First-principles data

formula, symmetry, functional, calculated band gap including spin-orbit coupling [eV]
Ag₂IrMg₃, "Cmmm, #65", r²SCAN, 0.00
Ga₅Ir₆Mg, "Cmmm, #65", r²SCAN, 0.00
AuFTe₂, "Cm, #8", HSE, 0.00
LiNiUSe3, P21/m, r²SCAN, 0.00
Ca2ScAu2, P4/mbm, r²SCAN, 0.00
Y3Au2Zn4, C2/m, r²SCAN, 0.00
Co2PdTe4, Fd-3m, r²SCAN, 0.00
BiHf₂Zr, "P4/mmm, #123", r²SCAN, 0.00